crystal; symmetry; case; functional; remark; result
Ni4Si3Ge; Pm; -2.4% biaxial strain in the (010) plane; PBEsol; -; "DOS within ~0.2 eV of E_F 0.245 states/eV per atom; average in-plane stress (σ_xx + σ_yy)/2 (tensile > 0) -3.843 GPa"
AuBa2SbS4; Pmmm, #47; at 1 GPa; PBE; doubtful: it relaxed to a cell whose proportions differ from the given one's by over 8%; DOS within ~0.2 eV of E_F 0.121 states/eV per atom
Ti3VSi4; Pmmm, #47; -0.5% biaxial strain in the (001) plane; r²SCAN; -; "DOS within ~0.2 eV of E_F 0.577 states/eV per atom; E_strained − E_unstrained 0.418 meV atom⁻¹; average in-plane stress (σ_xx + σ_yy)/2 (tensile > 0) -1.044 GPa"
MnGe2; I4/mcm, #140; -; PBEsol; -; "DOS within ~0.2 eV of E_F 0.594 states/eV per atom; electron spin polarization in an energy window around E_F -4.52 %; maximum site-projected spin moment 1.580 μB"
NaCl-type GaAs; -; -; PBEsol; -; "DOS within ~0.2 eV of E_F 0.577 states/eV per atom; average Fermi velocity 9.401 10⁵ m/s"
TiBiRu2O6; R3; -; rSCAN; -; DOS within ~0.2 eV of E_F 0.714 states/eV per atom
SnSi3; Pmma; +1.5% uniaxial strain along [010]; PBE; doubtful: the k-mesh, or the interpolation on it, may be too coarse; DOS within ~0.2 eV of E_F 0.167 states/eV per atom
AlLa2As3; P-6m2, #187; at 0.5 GPa; r²SCAN; -; DOS within ~0.2 eV of E_F 0.374 states/eV per atom